BaSrHf2O6 (Fm-3m), +1% biaxial strain parallel to (111)
functional: HSE06@PBE
calculated E_g: 5.24 eV

GaAlAsSb (Pm)
functional: PET-OMat-S (machine-learned potential)
E_form: -0.25 eV per atom

SrTi2SnS6 (P4/mmm)
functional: vdW-DF
N(E) within ~0.2 eV of E_F: 0.285 states/eV per atom

hafnium germanate (I41md)
functional: optB86b-vdW
calculated direct band gap: 1.766 eV